First-principles data

- a-Si₃N₄ slab terminated by NH₂ (4.3 nm⁻²) and NH (4.3 nm⁻²), reaction [C2H3O2]* + Ru(EtCp)(NC4H4) → EtCp* + [C2H3O2]Ru(NC4H4) (Ru(EtCp)(NC4H4) = (ethylcyclopentadienyl)(pyrrolyl)ruthenium) at a full inhibitor layer of acetic acid (bound by AcOH + NH2* → C2H3O2* + NH3; 4.3 per nm²), less one molecule per cell,, slab cell with a surface area of 1.16 nm²: rev-vdW-DF2//r²SCAN+rVV10 (remark: not checked against measurements; from a constrained structure, not a true saddle; its edge-sharing tetrahedra may be unusually reactive; one patch of a glass that a learned potential made; the slab has a lower form) ETS relative to the separated reactants 4.30 eV, surface reaction barrier starting from the adsorbed state 5.21 eV
- amorphous HfO2 with 6.7 OH per nm², reaction O-H* + Ru(tmm)(CO)3 → O-Ru(CO)3(tmm·H)* (Ru(tmm)(CO)3 = tricarbonyl(trimethylenemethane)ruthenium) at a full inhibitor layer of ethanol (bound by EtOH + OH* → C2H5O* + H2O; 5.9 per nm²), less one molecule per cell,, 1.19 nm² cell: HSE06-D3(BJ)//r²SCAN+rVV10 (remark: not checked against measurements; from a constrained structure, not a true saddle; one patch of a glass that a learned potential made) ETS relative to the separated reactants 1.75 eV, surface reaction barrier starting from the adsorbed state 2.43 eV, change in transition-state energy due to the inhibitor (inhibited − uninhibited, most favorable site on each) 1.35 eV
- vitreous HfSiO₄, reaction Hf-O + NH3 → Hf-NH2 + H-O of one molecule with one Hf-O bond, one representative scissile bond (2.11 Å), attacked Hf centre bound to 6 O, leaving-group O bound to 1 Si and 2 Hf at 92° and 135° to the scissile bond: r²SCAN on r²SCAN+rVV10 geometries (remark: barely checked against measurements; a learned potential made the glass; other bonds change too; probably about 0.2 eV too low, to judge by coupled cluster on molecules; the search is unsure in glasses with a metal; the attacked bond doesn't fully break) E(TS) − E(free molecule) − E(empty glass) 1.83 eV, Ea (from the molecule's lowest state next to the bond) 1.93 eV
- bare (001) face of TiSi₂ in the C54 structure (Strukturbericht notation), reaction Hf(NMe2)4 → C8H23HfN4* + H* (by C-H scission; Hf(NMe2)4 = tetrakis(dimethylamido)hafnium) at a full inhibitor layer of butylphosphonic acid (bound by BuPO3H2 → PC4H10O3* + H*; 3.8 per nm²), slab cell with a surface area of 1.57 nm²: optB88-vdW//r²SCAN+rVV10 (remark: not checked against measurements; an unconfirmed saddle; the slab has a lower form) ETS relative to the separated reactants 0.50 eV, surface reaction barrier starting from the adsorbed state 1.64 eV, change in transition-state energy due to the inhibitor (inhibited − uninhibited, most favorable site on each) 2.81 eV
- amorphous Al2O3 with 7.2 OH per nm², reaction Ru(tmm)(CO)3 → Ru(tmm)(CO)2* + CO (Ru(tmm)(CO)3 = tricarbonyl(trimethylenemethane)ruthenium) at a full inhibitor layer of acetic acid (bound by AcOH + OH* → C2H3O2* + H2O; 5.4 per nm²), 1.11 nm² cell: ωB97M-V//r²SCAN+rVV10 (remark: not checked against measurements; a higher saddle may lie on the way; a surface atom is drawn up, over an unknown barrier; an unconfirmed saddle; one patch of a glass that a learned potential made; the reference layer relaxed to a lower form; the slab has a lower form) ETS relative to the separated reactants 2.26 eV, surface reaction barrier starting from the adsorbed state 2.86 eV, change in transition-state energy due to the inhibitor (inhibited − uninhibited, most favorable site on each) 1.56 eV
- phosphosilicate glass (PSG) with P:Si = 1:8 (Si₃₂P₄O₇₄ model), reaction P=O + HF → P(F)-OH of one molecule with one P=O bond, one typical site, bond length 1.45 Å, first shell of attacked P: O at 1.45, 1.55, 1.55, 1.59 Å, first shell of double-bonded O: 1 P: r²SCAN+rVV10 (remark: barely checked against measurements; the glass is a bond-switching model; probably about 0.2 eV too low, to judge by coupled cluster on molecules) E(TS) − E(free molecule) − E(empty glass) 0.49 eV, Ea (from the molecule's lowest state next to the bond) 1.25 eV
- Si-rich hydrogenated amorphous silicon nitride (a-SiN:H, 13 at.% H, Si₅₂N₅₆H₁₆ supercell), reaction Si-N + NH3 → Si-NH2 + H-N of one molecule with one Si-N bond, typical-bond average, N = 3: r²SCAN+rVV10 (remark: barely checked against measurements; the glass is a bond-switching model; probably about 0.2 eV too low, to judge by coupled cluster on molecules; many such bonds gave no path; at some sites the attacked bond doesn't fully break; at some sites it includes a lasting rearrangement of the glass; at some sites a higher saddle may lie on the way) E(TS) − E(free molecule) − E(empty glass) 2.51 eV
- amorphous Si-O-C network in which 9% of the atoms are C and none are H (model stoichiometry Si₄₂C₁₀O₆₄), reaction Si-C + NH3 → Si-NH2 + H-C of one molecule with one Si-C bond, cleavage of one 2.05 Å bond chosen for a low-lying transition state, between an attacked Si bonded to 2 O and 2 C and a leaving C bonded to 4 Si at 100°, 101° and 113° to the cleaved bond: r²SCAN on r²SCAN+rVV10 geometries (remark: barely checked against measurements; the glass is a bond-switching model; probably about 0.2 eV too low, to judge by coupled cluster on molecules) E(TS) − E(free molecule) − E(empty glass) 0.51 eV, Ea (from the molecule's lowest state next to the bond) 0.95 eV